Calculated properties

1. reaction Rh(hfac)(CO)2* → Rh(CF3C(O)CC(CF3)O)(CO)2* + H* on Rh(211) precovered with 5.6 Al per nm², 1.78 nm² cell, hfac: hexafluoroacetylacetonate: rev-vdW-DF2 (remark: this method missed its lab check on clean surfaces' barriers; it may split as it lands; the barrier may be too low, as DFT didn't follow the whole path) reaction barrier measured from the adsorbed reactant 2.17 eV